TiVO4 (space group I4_1md)
functional: r2SCAN+U
integrated intensity of the strongest infrared band: 7353 km/mol per formula unit
total IR intensity per unit volume: 258.96 km/mol per Å³
strongest IR peak intensity normalized to the sum of all IR intensities: 47 %
frequency of the highest optical mode at q = 0 neglecting LO–TO splitting: 819 cm-1